[rev-vdW-DF2] Hf4S5SeTe2 (P3m1), at 2 GPa: mean atomic volume = 22.8 A^3/atom
[rev-vdW-DF2] MoSeTe (Pm, no. 6), +1% uniaxial strain along [001]: elastic strain energy = 0.216 meV/atom, longitudinal stress in uniaxial tension (+) or compression (−) = 0.416 GPa